Computed values

Calculations on the gas-phase dissociative electron attachment e⁻ + RhCp(CO)(PMe3) → Rh(CO)(PMe3)⁻ + Cp with PBE0-D3(BJ)//ωB97X-D3(BJ) (remark: not checked against measurements) yield a thermochemical threshold energy at 0 K of 2.65 eV.